First-principles data

formula; system; functional; remark; ionization energy [eV]
GeSSe; 2D form; HSE06; doubtful; 6.01
GeSb2Te4; 2D form; r²SCAN+rVV10; doubtful; 5.26
SnS2; 2D form; r²SCAN; -; 7.14
InGaS2; sheet, +0.5% biaxial strain in its plane; r²SCAN; doubtful; 6.74
SnGeSe2; sheet, +2% biaxial strain in its plane; revTPSS; doubtful; 4.81
BiSbSe3; 2D form; LDA; doubtful; 5.84
HfS2; 2D form, +4% uniaxial strain along a shortest lattice vector, other dimensions held; LDA; -; 6.67
Sb2Se2Te; 2D form; r²SCAN+D4; -; 5.66
CaPb3I8; 2D form, +1.5% biaxial strain in its plane; r²SCAN+rVV10; -; 6.71
PtPdS4; 2D form, -3% biaxial strain in its plane; rev-vdW-DF2; -; 6.01
Sn3Ge5S3Se5; 2D form; PBEsol; doubtful; 4.84
MoS2; 2D form; PBE; -; 5.95
ordered SnS0.5Se0.5; 2D form, on the lattice of Ge2SSe; r²SCAN; -; 4.40
GeS; 2D form; LDA; -; 4.76
SrBiTe2F; sheet; LDA; -; 5.47
PbTiCl3I3; 2D form, +1.6% biaxial strain in its plane; PBEsol; -; 6.47
TiMo2S4Se2; 2D form, on the lattice of TiSn2S4Se2; WC; doubtful; 5.85
TiSnS4; 2D form; HSE03; -; 6.86
WAsBr; 2D form, +2% biaxial strain in its plane; PBEsol; doubtful; 5.91
ordered In0.5Ga0.5Se; 2D form; LDA; doubtful; 6.22
Al4TeSe2S; 2D form; HSE06; doubtful; 6.03
ordered W0.5Mo0.5S2; 2D form; PBE; -; 5.64
ZrPtS4; 2D form; LDA; -; 6.06
Pb2SSe; sheet; PBEsol; -; 4.29